* orthorhombic VMo$_2$WS$_8$ in No. 44, +0.75% shear, axes [001] and [010]: DFT (PBE) average DOS within approximately ±0.4 eV of the Fermi level 0.230 states/eV per atom
* InCu3O2 in Pmma: optB88-vdW average DOS within approximately ±0.4 eV of the Fermi level 0.138 states/eV per atom
* rhombohedral Ni$_3$FeS$_8$ in No. 148: DFT (PBE) average DOS within approximately ±0.4 eV of the Fermi level 0.693 states/eV per atom
* orthorhombic ordered Hf$_{1.5}$Zr$_{0.5}$N in No. 74: DFT (PBEsol) average DOS within approximately ±0.4 eV of the Fermi level 0.444 states/eV per atom